Simulation summary

Task: estimate the r2SCAN result for Ca3ZnPu2N6 (C2/m, monoclinic).
Answer: effective hole mass parallel to b 1.3 m_e and hole effective mass along [100] 7.5 m_e

Task: estimate the r2SCAN result for Cs2SrPuO4 (P2/m, monoclinic).
Answer: hole mass 6° off [10−1] 6.1 m_e